First-principles data

Compound & Symmetry & Functional & Calculated VBM–CBM gap [eV] \\
\hline
LiIn$_{3}$AlP$_{3}$TeS & Imm2 & HSE06 hybrid DFT & 1.26 \\